Compound; Symmetry; Functional; Remark; Maximum local spin moment [μ_B]
AlNiF6; R-3; DFT (r2SCAN); doubtful: two programs disagree under PBEsol; 2.259